Ga4Pt2RhSr (R-3m) by r²SCAN → density of electronic states at εF 0.48 per eV per atom
MoInCa2O6 (P21/c) by r2SCAN+U → bulk modulus divided by modulus of rigidity 2.15, longitudinal wave velocity 7.07 km s⁻¹, transverse speed of sound 3.79 km s⁻¹, average sound velocity 4.23 km s⁻¹, θD 545 K, lower limit of lattice thermal conductivity 1.5 W/m·K